Computed values

Calculations on orthorhombic F8LaSb in Cccm, No. 66 with DFT-r2SCAN yield a total magnetic moment per atom of 0.00 μB per atom.

Calculations on tetragonal H6K2SmSr in P4/nmm, No. 129 with DFT-PBE (remark: 4f moments left out) yield a total magnetic moment per atom of 0.00 μB per atom.

With DFT-r2SCAN, we obtain for rhombohedral Ag2MgNd in R-3m, No. 166 (remark: 4f moments left out) a total magnetic moment per atom of 0.00 μB per atom.

Calculations on orthorhombic F3KLi2O3W in Immm, No. 71 with r2SCAN+rVV10 yield a total magnetic moment per atom of 0.00 μB per atom.

With r2SCAN+U+rVV10, we obtain for orthorhombic Br2FTi in Immm, No. 71 a total magnetic moment per atom of 0.00 μB per atom.

Calculations on Fe3GeAs2 in P-62m with DFT-r2SCAN yield a total magnetic moment per atom of 0.39 μB per atom.

Calculations on trigonal Ga2Mg2S5 in P-3m1, No. 164 with vdW-DF3-opt2 yield a total magnetic moment per atom of 0.00 μB per atom.

Calculations on rhombohedral LiMn2O6V in R3, No. 146 with r2SCAN+rVV10 (remark: the magnetic order is undecided) yield a total magnetic moment per atom of 0.20 μB per atom.

With DFT-PBE, we obtain for tetragonal BNNiY in P4/nmm, No. 129 a total magnetic moment per atom of 0.00 μB per atom.

With DFT-r2SCAN, we obtain for tetragonal K2Na4Te3 in I4/mmm, No. 139 a total magnetic moment per atom of 0.00 μB per atom.

Calculations on trigonal RhS6Sn2Tl in P-31m, No. 162 with r2SCAN+rVV10 yield a total magnetic moment per atom of 0.00 μB per atom.

With DFT-r2SCAN, we obtain for Ti2RuOs in Fm-3m a total magnetic moment per atom of 0.00 μB per atom.

With DFT-r2SCAN, we obtain for rhombohedral BaFe2LaO6 in R-3, No. 148 a total magnetic moment per atom of 0.40 μB per atom.

Calculations on Y2CuSnSb4 in I-42m with DFT-r2SCAN yield a total magnetic moment per atom of 0.00 μB per atom.

Calculations on cubic HfOSe in P2_13, No. 198 with DFT-PBE yield a total magnetic moment per atom of 0.00 μB per atom.

Calculations on tetragonal MnN2Ti4 in I4/mmm, No. 139 with DFT-r2SCAN yield a total magnetic moment per atom of 0.00 μB per atom.

Calculations on BaFe2O4 in Pmna with r2SCAN+U yield a total magnetic moment per atom of 0.00 μB per atom.

With r2SCAN+rVV10, we obtain for tetragonal AuInTe2 in P-42m, No. 111 a total magnetic moment per atom of 0.00 μB per atom.

With DFT-r2SCAN, we obtain for tetragonal Ag2HgSnTe4 in I-42m, No. 121 a total magnetic moment per atom of 0.00 μB per atom.

Calculations on cubic BNi3Zn in Pm-3m, No. 221 with DFT-r2SCAN yield a total magnetic moment per atom of 0.00 μB per atom.

Calculations on InCrTeO6 in P42nm with DFT-r2SCAN (remark: the magnetic order is undecided) yield a total magnetic moment per atom of 0.33 μB per atom.

Calculations on monoclinic Ca2MgP2 in P2_1/c, No. 14 with DFT-r2SCAN yield a total magnetic moment per atom of 0.00 μB per atom.

Calculations on hexagonal CdCl4N2Zr2 in P6_3mc, No. 186 with r2SCAN+rVV10 yield a total magnetic moment per atom of 0.00 μB per atom.

With r2SCAN+rVV10, we obtain for orthorhombic Cs3S3Sb in Cmc2_1, No. 36 a total magnetic moment per atom of 0.00 μB per atom.